{"formula": "monoclinic HfO2", "sg": "P21/c", "case": "Se on O's site, on the O site with 4 Hf neighbours at a mean 2.20 Å, net spin 1 μB at charge +5 and 0 μB at charge +4", "xc": "DD-r2SCAN", "remark": "it has rearranged away from the named sites; one charge is never the lowest (negative U); an unsure charge correction; such values missed their lab check", "ΔE_rel at q = +5, initial geometry q = +4 [eV]": 0.86, "S (q = +5, from the q = +4 geometry)": 25, "effective harmonic phonon energy of the q = +5 potential energy curve in the +5/+4 configuration coordinate diagram [meV]": 27, "ΔE_rel at q = +4, initial geometry q = +5 [eV]": 0.99, "S (q = +4, from the q = +5 geometry)": 28, "effective harmonic phonon energy of the q = +4 potential energy curve in the +5/+4 configuration coordinate diagram [meV]": 29}
{"formula": "beta-Si₃N₄", "sg": "P6₃/m", "case": "nearest-neighbor Va_N–Si_N pair, N sites: CN = 3 to Si, d_avg = 1.73 Å, and CN = 3 to Si, d_avg = 1.74 Å, M = 0 μB (q = 0), 1 μB (q = -1), metastable at q = -1", "xc": "HISS", "remark": "one charge is never the lowest (negative U); such values missed their lab check", "ΔE_rel at q = 0, initial geometry q = -1 [eV]": 0.80, "S (q = 0, from the q = -1 geometry)": 15, "effective harmonic phonon energy of the q = 0 potential energy curve in the 0/-1 configuration coordinate diagram [meV]": 44, "ΔE_rel at q = -1, initial geometry q = 0 [eV]": 0.78, "S (q = -1, from the q = 0 geometry)": 15, "effective harmonic phonon energy of the q = -1 potential energy curve in the 0/-1 configuration coordinate diagram [meV]": 44}
{"formula": "Si", "case": "Ta_Si, M_tot = 0 μ_B at q = +1, M_tot = 1 μ_B at q = 0", "xc": "DD-r2SCAN", "remark": "such values missed their lab check", "ΔE_rel at q = +1, initial geometry q = 0 [eV]": 0.08, "ΔE_rel at q = 0, initial geometry q = +1 [eV]": 0.54}